1. Co (P6_3/mmc, No. 194), random distribution of P on the Co sublattice, defect-to-lattice-site ratio 12.0:100, initial spin moments aligned parallel: r2SCAN on PBEsol geometries (remark: this functional tends to overestimate metals' moments) density of states at the Fermi level 0.73 states/(eV atom)
2. wurtzite AlN with Zn on 2.08% of the cation sites and O on 2.08% of the anion sites, stress-free, one quasi-random Al47ZnN47O cell: r2SCAN+rVV10 (remark: not checked against measurements) lattice constant a 3.106 Å, lattice constant c 4.978 Å